First-principles data

Q: What does LDA give for tetragonal Rh2PtGa in P4/mmm, #123 (remark: doubtful: it includes the strain energy of another functional's geometry)?
A: The formation energy is -0.3 eV per atom.

Q: What does PET-OMAD-S (machine-learned potential) give for orthorhombic Cu2CdSiSe2Te2 in Fmm2, #42?
A: The formation energy is -0.2 eV per atom.

Task: estimate the optB86b-vdW result for orthorhombic Sc2Pt4ZnCd in Cmmm, #65 (remark: doubtful: it includes the strain energy of another functional's geometry).
Answer: formation energy -0.9 eV per atom

Task: estimate the r2SCAN+rVV10 result for tetragonal Al2Co in P4/mmm, #123.
Answer: formation energy -0.4 eV per atom